HSE06 run on diamond cubic Si [Fd-3m], Pt on Si's site next to interstitial F, charge 0, spin 1/2, about Cs symmetry, nucleus: Si with 1 F at 1.85 Å, 1 Pt at 2.25 Å and 2 Si at 2.34 Å, 2.25 Å from the atom with the most spin (remark: sensitive to the k-mesh) finished: integrated spin magnetization in the atom's Voronoi volume = 0.021 electrons, N_s↑ − N_s↓ in the atom's PAW sphere = -0.002 electrons, integrated p spin density inside the atomic PAW sphere = -0.004 electrons, integrated d spin density inside the atomic PAW sphere = 0.007 electrons